Formula; System; Functional; Remark; Molecular adsorption energy (negative if bound) [eV]
bare (0001) face of ruthenium; "HfI4 adsorbed on a full inhibitor layer of 3-hexyne (bound by hexyne → C6H9* + ½ H2; 3.2 per nm²), less one molecule per cell,, lateral cell area: 1.57 nm²"; rev-vdW-DF2//r²SCAN+rVV10; "not checked against measurements; it binds more strongly between the inhibitors"; -0.47